## Sr2Cu3O5 (Immm)
RPBE results
remark: doubtful
D(E) averaged from about 0.4 eV below to about 0.4 eV above EF: 0.493 states/eV per atom

## Au2InGa2 (#194), (0001) facet, thickness t = 6.4 Å
DFT-LDA results
D(E) averaged from about 0.2 eV below to about 0.2 eV above EF: 0.346 states/eV per atom

## ordered Si0.5Sn0.5 (#194)
PET-OMat-S (machine-learned potential) results
cell volume per atom: 28 Å³ per atom

## L12 NbZn3 (Pm-3m)
PET-OMat-S (machine-learned potential) results
formation energy from the elements: -0.2 eV per atom

## GeBi2S2Te2, Se substituting for S (6-fold site) in a sheet, 1 in 8
DFT (PBE) results
remark: doubtful
IP: 5.2 eV

## FeAlF5 (Immm), (100) surface, 3.6 Å film
DFT (PBEsol) results
CBM depth below vacuum: 4.8 eV

## ordered W0.5Mo0.5Si2 (#65)
MACE-MPA-0 (machine-learned potential) results
bulk modulus K: 277 GPa

## MnVO4, (100)-cut slab, ~10 Å slab cut parallel to {110} of the tetragonal parent structure, with Se occupying the outermost O sites
DFT (PBE) results
D(E) averaged from about 0.2 eV below to about 0.2 eV above EF: 0.385 states/eV per atom
electron spin polarization in an energy window around EF: 60.85 %
highest spin moment of any atom: 3.595 Bohr magnetons

## Ti5C2N3 (#12), substitutional phosphorus impurity at the carbon site (P_{C}), substituted fraction x = 1/6
DFT (PBE) results
energy of substitution: 1.8 eV

## Ti3Se4 (#176)
GFN1-xTB (tight binding) results
remark: doubtful: it relaxed to a cell whose proportions differ from the given one's by over 8%
D(E) averaged from about 0.4 eV below to about 0.4 eV above EF: 2.364 states/eV per atom

## AgSe, (110)-cut slab, thickness ≈ 10 Å, Te substituted for the outermost Se
optB88-vdW results
WF: 5.6 eV

## TaVSn2S8, nanosheet
DFT (PBEsol) results
magnetization M: 0.1 μB/atom

## ordered InSe0.75S0.25 (#8)
r²SCAN+D4 results
remark: doubtful: it includes the strain energy of another functional's geometry
formation energy from the elements: -0.7 eV per atom

## wurtzite GaP, (11-20) facet, thickness t = 7.7 Å
SevenNet-0 (machine-learned potential) results
surface formation energy: 0.6 J/m2
observed: GaP (F-43m): surface energy = 1.5 J/m² (single crystal, (110) face, indentation bend fracture)

## HfTeS2 (#11), nanosheet, N = 2 layers
PBE+D3(BJ) results
average nearest-neighbor distance: 2.578 Å
height difference Δz between the highest and lowest atoms: 16.01 Å
mean spacing of neighbouring layers: 9.378 Å

## MoGeSi (#11), (010) facet, thickness t = 3.4 Å
DFT (PBE) results
D(E) averaged from about 0.2 eV below to about 0.2 eV above EF: 0.577 states/eV per atom